C$_{14}$H$_{12}$F$_{2}$N$_{2}$O$_{3}$ (P-1, triclinic) was studied in r2SCAN+rVV10, where its nearest neighbours (H–N) equals 1.02 Å, its nearest neighbours (C–H) equals 1.08 Å, its nearest neighbours (C–O) equals 1.22 Å, its nearest neighbours (C–F) equals 1.35 Å and its nearest neighbours (C–C) equals 1.38 Å.
Within r2SCAN meta-GGA, Y$_{7}$Ru$_{2}$Te$_{2}$ (Imm2, orthorhombic) is found to have a volume of 27.0 Å³/atom.
Within r2SCAN meta-GGA, NiTi$_{2}$Te$_{4}$ (C2/m, monoclinic) is found to have a states at Fermi level with spin-orbit coupling of 0.48 per eV per atom.
Within r2SCAN+rVV10, C$_{22}$H$_{32}$Na$_{2}$O$_{16}$ (P-1, triclinic) is found to have a bulk over shear modulus of 2.40, a longitudinal sound speed of 4.76 km/s, a transverse sound speed of 2.46 km/s, a mean sound speed of 2.76 km/s, a Debye temperature of 394 K and a minimum lattice thermal conductivity of 1.2 W/(m K).
Within r2SCAN+U, Cs2KUCl6 (Fm-3m) is found to have a mean Bader charge (Cs) of 0.91 e, a mean Bader charge (K) of 0.85 e, a mean Bader charge (U) of 2.11 e and a mean Bader charge (Cl) of -0.80 e.
Within r2SCAN meta-GGA, Cr$_{2}$CoNi (Pmmm, orthorhombic) is found to have an interband ε2 (0.5 eV) of 76, an interband ε2 (0.75 eV) of 54, an interband ε2 (1 eV) of 49, an interband ε2 (1.25 eV) of 37, an interband ε2 (1.5 eV) of 28 and an interband ε2 (2 eV) of 33.
Nb$_{2}$Pd$_{9}$Ga (P4/mmm, tetragonal) was studied in r2SCAN meta-GGA, where its field gradient Vzz (Nb) equals 1.73 ×10²¹ V/m², its field gradient's asymmetry (Nb) equals 0.00, its quadrupole coupling size (Nb) equals 13.4 MHz, its highest NQR line (Nb) equals 2.23 MHz, its field gradient Vzz (Ga) equals 0.33 ×10²¹ V/m² and its field gradient's asymmetry (Ga) equals 0.00.
Pd$_{8}$PtAl$_{2}$ (C2/m, monoclinic) was studied in r2SCAN meta-GGA, where its nearest neighbours (Pd–Al) equals 2.53 Å and its nearest neighbours (Pd–Pt) equals 2.64 Å.
Within r2SCAN+rVV10, RbSnClF2 (Cm) is found to have a mean Bader basin volume (Rb) of 26.4 Å³, a mean Bader basin volume (Sn) of 25.0 Å³, a mean Bader basin volume (Cl) of 33.6 Å³ and a mean Bader basin volume (F) of 16.6 Å³.
Within r2SCAN meta-GGA, TbPt2Ge2 (P4/nmm) is found to have a plasma frequency of 4.80 eV, a rms Fermi velocity of 5.60 ×10⁵ m/s, a resistivity times mean free path of 12.8 ×10⁻¹⁶ Ω m², a lowest plasma frequency of 3.22 eV, a highest plasma frequency of 5.41 eV and a resistivity times mean free path along best axis of 10.2 ×10⁻¹⁶ Ω m².
CsPmGeBr$_{6}$ (P312, trigonal) was studied in HSE06 hybrid DFT (remark: 4f levels left out), where its calculated least direct gap equals 4.28 eV.
Within r2SCAN meta-GGA, Sr$_{2}$AgAu (P2$_{1}$/m, monoclinic) is found to have a unscreened plasma energy of free electrons of 4.08 eV, a least unscreened plasma energy over polarisations of 3.50 eV, a lowest plasmon of 7.35 eV, a plasmonic quality −ε1/ε2 at 633 nm of 0.49, a sunlight absorbed by an opaque piece of 39 % and a daylight through a 10 nm film of 45 %.
RbMnZrS3 (Cmcm) was studied in r2SCAN meta-GGA, where its plasma frequency equals 2.11 eV, its rms Fermi velocity equals 4.33 ×10⁵ m/s, its resistivity times mean free path equals 49.8 ×10⁻¹⁶ Ω m², its lowest plasma frequency equals 0.18 eV, its highest plasma frequency equals 3.09 eV and its resistivity times mean free path along best axis equals 25.0 ×10⁻¹⁶ Ω m².
RbAl(NH$_{2}$)$_{4}$ (P4/n, tetragonal) was studied in r2SCAN+rVV10, where its electrons per atom (filled shells, H 1s) equals 0.4 and its band centre from the valence band top (filled shells, H 1s) equals -6.01 eV.
Within r2SCAN+rVV10, C$_{9}$H$_{6}$Cu$_{3}$O$_{9}$ (P2$_{1}$/m, monoclinic) is found to have a volume of 9.8 Å³/atom.
Pt$_{6}$Cu$_{5}$Si (Immm, orthorhombic) was studied in r2SCAN meta-GGA, where its volume equals 13.4 Å³/atom.
Within r2SCAN meta-GGA, K2SrCeO4 (P2/m) is found to have a hole mass (at 10° from [10−1]) of 1.5 m_e, a hole mass (along b) of 13 m_e and a hole mass (at 8° from [101]) of 15 m_e.
Within r2SCAN meta-GGA, TaMnFe$_{2}$C (P4/mmm, tetragonal) is found to have an electrons per atom (filled shells, C 2p) of 3.5 and a band centre from the Fermi level (filled shells, C 2p) of -5.82 eV.
Ba$_{2}$SrAg$_{3}$O$_{6}$ (P4/mmm, tetragonal) was studied in r2SCAN meta-GGA, where its interband ε2 (3 eV) equals 1.4 and its interband ε2 (5 eV) equals 2.1.
Within r2SCAN meta-GGA, Sr$_{3}$Cu$_{4}$Ag$_{2}$ (C2/m, monoclinic) is found to have a mean Bader basin volume (Sr) of 20.1 Å³, a mean Bader basin volume (Cu) of 23.5 Å³ and a mean Bader basin volume (Ag) of 29.1 Å³.
TiNi$_{4}$Zn$_{3}$ (Pmma, orthorhombic) was studied in r2SCAN meta-GGA, where its colour CIELAB (L*) equals 80, its colour CIELAB (a*) equals -2, its colour CIELAB (b*) equals 1 and its colour CIELAB (C*) equals 2.
Y$_{3}$Mg$_{4}$S$_{8}$ (C2/m, monoclinic) was studied in r2SCAN meta-GGA, where its elastic constant (C46) equals 0.4 GPa.
Within r2SCAN meta-GGA, Ta$_{2}$Pd$_{4}$Pt (C2/m, monoclinic) is found to have an absorption of a small sphere in water (400 to 700 nm) of 7.5 μm²/μm³ and an absorption of a small sphere in water (700 to 1350 nm) of 3.9 μm²/μm³.
Y$_{2}$NbPt$_{9}$ (P4/mmm, tetragonal) was studied in r2SCAN meta-GGA, where its volume equals 16.7 Å³/atom.